DFT results

Crystal; Case; Method; Isotropic ¹⁴N hyperfine coupling a [MHz]; Axial ¹⁴N hyperfine coupling b (A∥ = a + 2b) [MHz]; Quadrupole coupling eQVzz/h of ¹⁴N [MHz]; Net spin on the atom (in its Voronoi cell) [electrons]
AlN; carbon-for-nitrogen substitution neighboring a hafnium-for-aluminum substitution, charge +1, spin 1/2, about C3v symmetry, nucleus: N with 4 Al at 1.90 to 1.95 Å, 5.09 Å from the atom with the most spin; PBEsol on HSE06 geometries; 0.26; 0.53; 0.48; 0.010